DFT results

- tetragonal Y2RuF2 (I4/mmm): DFT-PBEsol lowest optical phonon at the zone centre (negative if imaginary) 90.16 cm⁻¹